Compound, Symmetry, System, Theory, Remark, Result
reaction of AlH(CH₃)₂ with CH₃SH to form AlH(CH₃S)(CH₃) and CH₄ in the gas phase, -, -, PBE0-D3(BJ)//ωB97X-D3(BJ), -, reaction enthalpy ΔHr (298 K) -116.0 kJ mol⁻¹
"EtSH adsorbed on zinc-blende ZnS(110), with one H2S for each top Zn, a third of them split into SH and H", -, "coverage 0.82 per nm², reacted: its S on 1 Zn, H2S came loose from the slab, and in the surface 1 S-Zn bond opened", r2SCAN+rVV10, not checked against measurements; other products may be lower, reactive adsorption energy from the gas (negative if exothermic) -0.52 eV
1L-NbOBr₂ in the NbOI₂-type phase, -, "+2% uniaxial strain along the halogen-bridged axis, other axis clamped, relaxed from a polar start", r2SCAN meta-GGA, not checked against measurements, σ^2D along the metal–oxygen chain axis (positive if tensile) 0.10 N/m; 2D stress along the halogen-bridged axis (tensile positive) 1.37 N/m
O dangling bond (backed by one Si) with F in place of the O near the interface of SiO2 on Si0.5Ge0.5(001) strained to Si, -, "z = 5.5 Å into amorphous SiO₂, with z = 0 at interface 1", HSE06 hybrid DFT, one site in one model, "net magnetic moment (spin only) in charge state 0 0.00 Bohr magnetons; minimum bond length at the F atom (F–Si bond), charge state 0 1.577 Å; net atomic charge on the F atom from IAO population analysis, charge state 0 -0.55 e"
one Si atom on free-standing monolayer h-BN with a divacancy, -, -, rev-vdW-DF2 on r2SCAN+rVV10 geometries, "r2SCAN+rVV10 missed the one such barrier measured; a trap on the path costs more to leave; only between two bound sites, not for getting free; leaving the opening costs more; partly strain, at r2SCAN+rVV10's lattice constant", ΔE‡ for passage through the sheet (from the landing site) 0.28 eV
zinc-blende gallium arsenide, -, "Pd on the Ga site (Pd_Ga), total magnetic moment 2 μB for q = -1 and 1 μB for q = -2", HISS, the spin is unsure; such values missed their lab check, emission linewidth at 0 K for electron capture by the -1 charge state 0.11 eV; emission FWHM at 0 K for hole capture in charge state -2 0.11 eV
shorted metal-ferroelectric-metal structure of Pca2_1 ZrO₂(001) with Ti-terminated TiN(111) as top and bottom electrodes, -, "8 cation planes thick, rock-salt TiN strained to fit the film, abrupt single-domain model, polarization counted from cubic fluorite, with 1/2 O removed for each outermost cation at its top interface, at the bottom electrode", PBEsol on r2SCAN+rVV10 geometries, "the same calculation in r2SCAN+rVV10 missed its lab check; a band edge is near the Fermi level in r2SCAN+rVV10, so carriers may spill into the film; electrons in the film probably pin an interface's barrier; includes any change in the interface's bonding", Φn(P away from electrode) − Φn(P toward electrode) 0.19 eV
Ga3AlP4, P-43m, "Ti on Al's site, an ordered alloy", DD-RSH-CAM, this method missed its lab check on levels, "ZPL energy for hole capture by the -1 charge state 1.70 eV; structural relaxation energy after a defect of charge -1 captures a hole 0.13 eV; mean phonon energy ħω for hole capture at q = -1 36 meV; Huang–Rhys factor S (lower bound, hole capture, q = -1) 3.5; ΔEb (classical, nonradiative hole capture, q = -1) 4.82 eV; luminescence band maximum for radiative capture of a hole by the defect with charge -1 1.57 eV"
SiH₂I₂* → SiHI₂* + H* over Si-terminated TaSi₂(101̄2) in the presence of 7.9 CH₃O per nm², -, surface cell area 1.53 nm², r2SCAN+rVV10//rev-vdW-DF2, "the same calculation in rev-vdW-DF2 missed its lab check on clean surfaces' barriers; the surface itself rearranges; the layer rearranges into a lower form than its reference; an adsorbed state may be short-lived; it may split as it lands; the layer has a lower arrangement that the search missed; counts from the reactant's rearranged layer; the top may be too high, as its layer is in a higher form than the reactant's; the search may have missed a lower arrangement of the layer; may include a further rebuilding of the surface", "forward barrier Ea,fwd, referenced to the adsorbed reactant 1.56 eV"
quartz (silica), P3₂21, "H–vacancy defect pair (Hᵢ–Vac_Si), total magnetic moment 0 μB for q = -1 and 1 μB for q = -2", HSE06 hybrid DFT, a lower electronic state was found; one charge is never the lowest (negative U); from an extrapolated curve; such values missed their lab check, "E_rel (q = -2, from the q = -1 geometry) 4.83 eV"
amorphous indium gallium zinc oxide with an atomic ratio of In:Ga:Zn = 1:3:6, -, "Ga atom (bonded to 4 O; 3.52 Å from the defect) at interstitial H (charge +1; as a hydroxyl; nearest metals Ga at 2.5 Å, Zn at 2.6 Å, In at 3.0 Å, Zn at 3.0 Å and Zn at 3.1 Å)", r2SCAN meta-GGA, such values missed their lab check; a learned potential made the glass, quadrupole interaction constant C_Q of the ⁷¹Ga nucleus -13.7 MHz; asymmetry parameter of the nuclear quadrupole interaction 0.63
clean InAs(110) slab, -, "etch step *InCl2 + Cl2(g) → *InCl2-Cl + Cl (on 1 As) (Cl2 splitting its Cl-Cl bond; once the site has reacted with 2 Cl2), 1.57 nm² surface cell", r2SCAN+rVV10, the saddle covers only a later part of the step; the saddle may be that of another motion, "In-Cl separation at the saddle point (bond formed in the reaction) 6.74 Å; Cl-Cl distance at the transition state, a bond that the reaction breaks 2.12 Å; lower bound on the imaginary frequency of the transition state 16 cm⁻¹"
diamond-cubic germanium, Fd3̄m, "interstitial Zn (Znᵢ), at the measured lattice, charge +1, spin 1/2, about Td symmetry, nucleus: Ge with 4 Ge at 2.44 to 2.45 Å, 5.02 Å from the atom with the most spin, mean of 4 alike", r2SCAN on HSE06 geometries, probably depends on the cell's size, Voronoi spin population of the atom 0.056 electrons
SiH₃N(CH₃)₂ on Ni-terminated δ-Ni₂Si(100) (b < a < c setting) with 5.7 Cl nm⁻² preadsorbed, -, surface cell area 1.05 nm², RPBE//rev-vdW-DF2, "the same calculation in rev-vdW-DF2 missed its lab check on clean surfaces; the layer rearranges into a higher form than its reference, and a lower one may exist; it may split as it lands; an adsorbed state may be short-lived", weakening of adsorption relative to the clean surface (positive if weaker) 0.60 eV
gallium nitride, P6₃mc, "recoiling Ga atom, B4 (wurtzite) structure, knock-on atom with 4 bonds to N, 192-atom box at 0 K, impulse tilted about 3° from one bond and directed towards its other end, 3° from aiming at a first neighbour, at 108° to the c axis, N atom at forward distance 1.9 Å and lateral offset 0.1 Å, one simulation with 27.1 eV initial kinetic energy", r2SCAN molecular dynamics, -, E_pot(t = 5.2 fs) − E_pot(perfect crystal) 3.04 eV; E_pot(t = 7.81 fs) − E_pot(perfect crystal) 6.44 eV; E_pot(t = 11.68 fs) − E_pot(perfect crystal) 6.97 eV; E_pot(t = 17.33 fs) − E_pot(perfect crystal) 9.36 eV; E_pot(t = 26.34 fs) − E_pot(perfect crystal) 16.55 eV; E_pot(t = 39.35 fs) − E_pot(perfect crystal) 19.55 eV
MgZn3Se4, P-43m, "N on Se's site, an ordered alloy", r2SCAN with HSE06 band edges + a polaron self-interaction correction, the host's gap may be too narrow; this method missed its lab check, transition level ε(0/-) measured from the VBM 0.26 eV; transition level ε(0/-) measured down from the CBM 2.38 eV
H-passivated Si(100)-2×1 (one H on every dimer atom) after H-to-I exchange at an areal density of 5.1 nm⁻², -, "recoil ejection of I from the surface, 4.136 eV I recoil perpendicular to and away from the surface, outermost site, 1 I–Si surface bond, cell area 1.18 nm², 0 K, one run", r2SCAN molecular dynamics, -, site-projected magnetic moment of the I (atomic spheres) at 22.79 fs 0.00 Bohr magnetons; site-projected magnetic moment of the I (atomic spheres) at 44.79 fs 0.00 Bohr magnetons; site-projected magnetic moment of the I (atomic spheres) at 73.39 fs 0.00 Bohr magnetons; site-projected magnetic moment of the I (atomic spheres) at 112.99 fs 0.00 Bohr magnetons; site-projected magnetic moment of the I (atomic spheres) at 165.79 fs 0.42 Bohr magnetons
rutile magnesium fluoride, -, Cd on the Mg site (Cd_Mg), r2SCAN with HSE06 band edges, may be too deep; the host's gap may be too narrow, transition level ε(0/2-) measured from the VBM 8.78 eV; transition level ε(0/2-) measured down from the CBM 0.69 eV
ruthenocene on a clean ruthenium (0001) surface, -, "molecular adsorption, coverage 0.99 nm⁻²", r2SCAN+rVV10, "partly dissociated, with a bond stretched by over 18%", maximum adsorption-induced Ru–C bond length change 2.536 Å; maximum adsorption-induced C–H bond length change 0.054 Å
OH⁻-induced splitting of Si(OSiH₃)F₂-OSiH₃ (SiO₂ model cluster) at its Si–O bond under aqueous conditions, -, "1 M etchant, 2 more waters treated explicitly, associative channel", DLPNO-CCSD(T)/CBS//B3LYP-D4 plus ωB97M-V/SMD solvation, this method missed its lab check; the change with temperature is unreliable, base-10 logarithm of the per-bond Eyring rate in s⁻¹ at 80 °C and an etchant concentration of 1 mol L⁻¹ 3.7
a-Al₂O₃ with OH coverage of 7.2 nm⁻², -, "C atom (bonded to 3 H and C; 2.3 Å above the adsorbate-free surface's top heavy atom) of intact adsorbed Hf(NEtMe)4, 0.45 nm⁻² coverage", PBEsol ΔSCF on r2SCAN+rVV10 geometries, "its lab check passed, but had no case like this; one small patch, and a learned potential made the glass; the surface is metastable, as it has a lower form; at best metastable, as a reacted form is lower", "C 1s core ionization energy (relative to the vacuum level of the surface with no adsorbate, calibrated using one experimental peak) 289.64 eV"
monoclinic gallium oxide, -, "Sn–Fe defect pair (Sn_Ga–Fe_Ga), charge +1, spin 5/2, on the Ga site with 6 O at a mean 2.00 Å and the Ga site with 6 O at a mean 2.00 Å, about C1 symmetry, nucleus: O with 2 Ga at 1.84 to 1.95 Å and 1 Fe at 1.93 Å, 1.93 Å from the atom with the most spin", PBEsol on HSE06 geometries, -, isotropic hyperfine parameter a for ¹⁷O -13.1 MHz; A_dip(¹⁷O) (A∥ = A_iso + 2A_dip) -2.16 MHz; electric quadrupole interaction constant eQV_zz/h of O-17 3.78 MHz; Voronoi spin population of the atom 0.199 electrons
amorphous In-Ga-Zn oxide (In:Ga:Zn = 5:1:3), -, "O atom (bonded to 1 Ga and 3 Zn; 3.06 Å from the defect) at an O vacancy holding one H (charge -1; as H on metal; the missing O was bonded to 4 In; nearest metals In at 1.7 Å, In at 1.8 Å, In at 2.2 Å, In at 2.4 Å and Zn at 3.2 Å)", r2SCAN meta-GGA, "not checked against measurements; a learned potential made the glass; it may ionize in a larger cell; metals trap two of the electrons, and in HSE06 such forms are almost never as stable as charge +1; without the cell's charged background, about 0.2 eV higher per unit of positive charge; with the core hole its sign may differ", O 1s XPS binding energy shift (initial-state approximation) referenced to the mean of all O sites in the defect-free film 0.74 eV; initial-state O 1s core-level shift (CLS) from the same atom's binding energy in the pristine structure 0.17 eV
β-Si₃N₄(0001) surface terminated with 6.0 NH₂ and 6.0 NH per nm², -, "band of the antisymmetric N-H stretch of NH2 bonded to Si (one mode per cell) at the reacting site before the step N-H* + N-HfCl3* → (N)2HfCl2* + HCl (earlier: HfCl4 binds at N-H and loses Cl as HCl), cell area 1.5 nm²", DFT (PBEsol), not checked against measurements, "infrared intensity I⊥ (per cell, field perpendicular to the surface plane) 2.5 km/mol"